DFT results

trigonal As5P3 (No. 156), +1% uniaxial strain along [11-20]; r²SCAN+D3(BJ); volume per atom 23.3 A^3/atom
cubic HfTiIr6 intermetallic (No. 225); HSE06; volume per atom 14.7 A^3/atom